Calculated properties

2H-WSe2 (space group P63/mmc), N on Se's site | r2SCAN+rVV10 with HSE06 band edges | unpaired electrons (charge 0): 1 | unpaired electrons (charge -1): 0.00
NbAlBaO5 (space group C2/c), Ba monovacancy, in the growth limit that most favours this defect | r2SCAN with HSE06 band edges | formation energy with Fermi level at valence band top (charge +1): 2.01 eV | formation energy with Fermi level at valence band top (charge -1): 4.58 eV | formation energy with Fermi level at valence band top (charge -2): 6.11 eV
BaAgP0.733Sb0.267 (space group P63/mmc), random alloy | HSE06 | calculated least direct gap: 1.14 eV | calculated gap bowing: -0.21 eV
BaZn2P2O8 (space group P21/c), Zn monovacancy, 4e site (0.43, 0.07, 0.71) | r2SCAN with HSE06 band edges | transition level above valence band (-1/-2): 2.83 eV | transition level below conduction band (-1/-2): 3.28 eV
ZnMg2O3 (space group Cmc21), Cl replacing O, Wyckoff 4a (0, 0.33, 0.89), at the chemical potential limit that most favors the defect | r2SCAN with HSE06 band edges | formation energy with Fermi level in mid gap: 0.39 eV
monoclinic HfO2, complex formed by Mg replacing Hf and Sr replacing Hf | HSE06 (remark: the host may rearrange around Mg_Hf–Sr_Hf(+1); a lower state of Mg_Hf–Sr_Hf(+1) may be missing; shallow levels aren't counted) | highest stable charge: 1 e
ZnSe, complex formed by Cl replacing Se and a Zn monovacancy | HSE06 | metastable transition level above valence band (0/-1): 0.35 eV | metastable transition level below conduction band (0/-1): 2.07 eV
Cd4Te3S (space group Pmm2), (010) face, CdTe-terminated, with CdTe and CdS beneath, from the bulk band edges | HSE06 | electron affinity: 4.3 eV